[r2SCAN+rVV10] CO2 on the (101) surface of α-cristobalite SiO2 carrying 4.9 Si–CH3 groups per nm², coverage 0.61 per nm², intact (remark: not checked against measurements; at best metastable, as a reacted form is lower in r2SCAN+rVV10): ΔE_ads (negative means binding) = -0.25 eV
[optB88-vdW//rev-vdW-DF2] atomic chlorine adsorbed on molybdenum (321) with chlorine preadsorbed at 7.2 atoms/nm², 1.11 nm² cell (remark: the same calculation in rev-vdW-DF2 missed its lab check on clean surfaces): binding energy to the surface (negative if bound) = -3.89 eV, ΔΔE_ads vs. clean surface (positive = weaker binding) = 0.78 eV
[r2SCAN+rVV10] N2H4 on bare alpha-Al2O3(0001), coverage 0.73 per nm², intact: ΔE_ads (negative means binding) = -2.04 eV
[r2SCAN+rVV10//rev-vdW-DF2] HCl on Ni/Si-terminated NiSi(111) with 2.6 preadsorbed Si atoms per nm², 1.16 nm² cell (remark: the same calculation in rev-vdW-DF2 missed its lab check on clean surfaces): binding energy to the surface (negative if bound) = -0.25 eV, ΔΔE_ads vs. clean surface (positive = weaker binding) = 0.04 eV
[optB88-vdW//rev-vdW-DF2] Ru(C6H6)(chd) adsorbed on Ru(0001), chd: 1,3-cyclohexadiene (remark: the same calculation in rev-vdW-DF2 missed its lab check): binding energy to the surface (negative if bound) = -1.65 eV, ΔE_f (vs. Ru(s), CH4(g), H2(g)) = 12.08 eV
[rev-vdW-DF2] MeCp-precovered Ir(111) (1.9 ligands/nm²) with adsorbed O3, 1.61 nm² cell (remark: this method missed its lab check on clean surfaces; includes a transfer of charge that depends on the cell, and is probably overstated; an adsorbed state may be short-lived; only a state on top of the layer, and a chemisorbed one may have been missed; it may split as it lands): binding energy to the surface (negative if bound) = -0.92 eV
[HSE06-D3//r2SCAN+rVV10] SiCl2 adsorbed on hydroxylated monoclinic HfO2(-111), with 2.3 terminal OH and 2.3 bridging OH per nm², coverage 0.76 per nm², intact (remark: not checked against measurements; at best metastable, as a reacted form is lower in r2SCAN+rVV10): ΔE_ads (negative means binding) = -1.88 eV
[r2SCAN+rVV10] SiMeCl3 adsorbed on bare Si(100), with buckled dimers (p(2×2)), coverage 0.85 per nm², intact (remark: this method missed its lab check; at best metastable, as a reacted form is lower in r2SCAN+rVV10): ΔE_ads (negative means binding) = -0.48 eV